r2SCAN predicts that a tellurium-for-carbon substitution (Te$_{\mathrm{C}}$) in 3C-SiC (net charge: +1, unpaired electrons: 1) has a displacement of Te from the lattice site of 0.00 Å.